Within phonons alone in r2SCAN, at 300 K, Ba₃LaO₄ (C2/m, monoclinic) is found to have a r2SCAN electron mean free path at 300 K, including any spin-orbit correction of 7.9 nm and a phonon-limited electrical resistivity at 300 K of 33.18 μΩ-cm.
CaNi₅Si₂ (Immm, orthorhombic) was studied in phonons alone in r2SCAN, at 300 K, where its r2SCAN electron mean free path at 300 K, including any spin-orbit correction equals 8.3 nm and its phonon-limited electrical resistivity at 300 K equals 18.98 μΩ-cm.
CaZnAl₃ (I4mm, tetragonal) was studied in phonons alone in r2SCAN, at 300 K, where its r2SCAN electron mean free path at 300 K, including any spin-orbit correction equals 21.4 nm and its resistivity due to phonon scattering at 300 K, calculated with the r2SCAN functional and any correction for spin-orbit interaction equals 10.60 μΩ-cm.
In experiments on ZrGe (Pnma), the resistivity is 61.8 μΩ cm (298 K). Within phonons alone in r2SCAN, at 300 K, ZrGe (Pnma, orthorhombic) is found to have a r2SCAN electron mean free path at 300 K, including any spin-orbit correction of 17.6 nm and a phonon-limited electrical resistivity at 300 K of 26.78 μΩ-cm.
B11 ZrAg (P4/nmm) was studied in phonons alone in r2SCAN, at 300 K, where its r2SCAN electron mean free path at 300 K, including any spin-orbit correction equals 8.7 nm and its resistivity due to phonon scattering at 300 K, calculated with the r2SCAN functional and any correction for spin-orbit interaction equals 16.09 μΩ-cm.
LiMgPdSn (F4̄3m, cubic) was studied in the Boltzmann equation for a metal (on r2SCAN's electron-phonon coupling, with PBEsol's spin-orbit correction), where its r2SCAN electron mean free path at 300 K, including any spin-orbit correction equals 14.8 nm, its resistivity due to phonon scattering at 300 K, calculated with the r2SCAN functional and any correction for spin-orbit interaction equals 8.62 μΩ-cm, its line resistivity at 8 nm linewidth and 300 K (square cross-section, r2SCAN with any spin-orbit coupling correction) equals 21.6 μΩ-cm, its Drude relaxation time at 300 K equals 13.6 fs, its r2SCAN electrical resistivity anisotropy ratio (max/min, including any SOC correction) equals 1.00 and its electrical resistivity due to phonon scattering at 300 K in the direction of highest conductivity (r²SCAN plus any spin-orbit coupling correction) equals 8.62 μΩ-cm.
Within phonons alone in r2SCAN, at 300 K, Nb3S2 (I4/mmm) (remark: relaxed again to a c axis 8% longer than its try's) is found to have a r2SCAN electron mean free path at 300 K, including any spin-orbit correction of 5.5 nm and a phonon-limited electrical resistivity at 300 K of 32.33 μΩ-cm.
HfTaN (P4/nmm, tetragonal) was studied in the Boltzmann equation for a metal (on r2SCAN's electron-phonon coupling, with PBEsol's spin-orbit correction), where its r2SCAN electron mean free path at 300 K, including any spin-orbit correction equals 5.1 nm, its resistivity due to phonon scattering at 300 K, calculated with the r2SCAN functional and any correction for spin-orbit interaction equals 29.37 μΩ-cm, its line resistivity at 8 nm linewidth and 300 K (square cross-section, r2SCAN with any spin-orbit coupling correction) equals 44.1 μΩ-cm, its Drude relaxation time at 300 K (r2SCAN, with any spin-orbit correction) equals 7.2 fs, its r2SCAN electrical resistivity anisotropy ratio (max/min, including any SOC correction) equals 1.27 and its electrical resistivity due to phonon scattering at 300 K in the direction of highest conductivity (r²SCAN plus any spin-orbit coupling correction) equals 27.28 μΩ-cm.
TiMoB₂ (Amm2, orthorhombic) was studied in phonons alone in r2SCAN, at 300 K, where its r2SCAN electron mean free path at 300 K, including any spin-orbit correction equals 20.3 nm and its phonon-limited electrical resistivity at 300 K equals 13.48 μΩ-cm.
Th₂C₂As (C2/c, monoclinic) was studied in the Boltzmann equation for a metal (on r2SCAN's electron-phonon coupling, with PBEsol's spin-orbit correction), where its r2SCAN electron mean free path at 300 K, including any spin-orbit correction equals 7.6 nm, its resistivity due to phonon scattering at 300 K, calculated with the r2SCAN functional and any correction for spin-orbit interaction equals 53.66 μΩ-cm, its line resistivity at 8 nm linewidth and 300 K (square cross-section, r2SCAN with any spin-orbit coupling correction) equals 38.6 μΩ-cm, its Drude relaxation time at 300 K equals 10.87 fs, its r2SCAN electrical resistivity anisotropy ratio (max/min, including any SOC correction) equals 15.88 and its electrical resistivity due to phonon scattering at 300 K in the direction of highest conductivity (r²SCAN plus any spin-orbit coupling correction) equals 24.71 μΩ-cm.
CdI2-type TiTe₂ was studied in the Boltzmann equation for a metal (on r2SCAN's electron-phonon coupling, with PBEsol's spin-orbit correction) (remark: relaxed again to a volume 9% larger than its try's), where its r2SCAN electron mean free path at 300 K, including any spin-orbit correction equals 3.9 nm and its resistivity due to phonon scattering at 300 K, calculated with the r2SCAN functional and any correction for spin-orbit interaction equals 96.77 μΩ-cm.
Within phonons alone in r2SCAN, at 300 K, Ti₂GeN (P6₃/mmc, hexagonal) is found to have a r2SCAN electron mean free path at 300 K, including any spin-orbit correction of 5.7 nm and a resistivity due to phonon scattering at 300 K, calculated with the r2SCAN functional and any correction for spin-orbit interaction of 19.24 μΩ-cm.